## Zr3SnO8 (I-42m)
PBE results
enthalpy of formation: -2.91 eV per atom

## Sr6N2BiSb (Fm-3m)
PET-OMAD-S (machine-learned potential) results
enthalpy of formation: -0.98 eV per atom

## CoNiSi4 (P4/nmm)
MACE-MPA-0 (machine-learned potential) results
enthalpy of formation: -0.43 eV per atom

## NaLiH4N2 (Fdd2)
PET-OMAD-S (machine-learned potential) results
enthalpy of formation: -0.48 eV per atom

## InGaAlAs3 (Imm2)
PET-OMAD-S+D3(BJ) (machine-learned potential) results
enthalpy of formation: -0.24 eV per atom

## K5Sr2P3 (I4/mmm)
PBE results
enthalpy of formation: -0.50 eV per atom

## InGa2Al2AsSb4 (C2)
PET-OMAD-S (machine-learned potential) results
enthalpy of formation: -0.14 eV per atom

## CdHg5Se6 (Pm)
SevenNet-0+D3(BJ) (machine-learned potential) results
enthalpy of formation: -0.24 eV per atom

## In4Al3GaO12 (R3)
MACE-MPA-0 (machine-learned potential) results
enthalpy of formation: -2.25 eV per atom

## SbGaSe2S (Pm)
LDA results
remark: doubtful: it includes the strain energy of another functional's geometry
enthalpy of formation: -0.37 eV per atom

## Hf2ZrTiO8 (P2/m)
vdW-DF-C09 results
remark: doubtful: it includes the strain energy of another functional's geometry
enthalpy of formation: -3.62 eV per atom

## InSb (indium antimonide)
SevenNet-l3i5 (machine-learned potential) results
enthalpy of formation: -0.11 eV per atom
experimental value: formation enthalpy -30.5 kJ/mol (zincblende, 300 K)

## Ge2As2O (Cmc21)
PBE+D3 results
enthalpy of formation: -0.35 eV per atom

## Mo3B2 (P4/mbm)
PBE results
enthalpy of formation: -0.38 eV per atom

## HfNbO4 (Pmmn)
PBE results
enthalpy of formation: -2.84 eV per atom

## Ni3Ga4 (C2/m)
PBEsol results
enthalpy of formation: -0.32 eV per atom